Simulation summary

Compound  System  Theory  Remark  Binding energy of H relative to an interstitial H 5.7 Å into the amorphous Si$_3$N$_4$, E$_F$ at the conduction-band minimum of Al$_{0.25}$Ga$_{0.75}$N (positive = bound) [eV]
an N dangling bond (backed by two Si and one Al) with added H near the interface of Si3N4 on the polar faces of Al0.25Ga0.75N  1.1 Å into the amorphous Si3N4 from interface 1, the metal face, (0001), of Al0.25Ga0.75N against Si3N4  DFT-HSE06  one site in one model; a lower structure may be missing; the defect moves or rebonds away from this site; not checked against measurements  -1.31